Ru(0001), with a quarter layer of O in hcp hollows (2×2), surface Ru atom (bonded to 9 Ru, and to S of the adsorbate; 1.2 Å below the adsorbate-free surface's top heavy atom; one of 2 alike) beside the adsorbed product of the step H2S → SH* + H* (H2S dissociates at a bond to H), coverage 0.99 per nm² by r²SCAN+rVV10 (remark: the product may have lower forms) => shortest Ru–Ru bond 2.57 Å, maximum bond distance r_max(Ru–Ru) 2.74 Å, Ru(surface)-S(adsorbate) bond distance 2.35 Å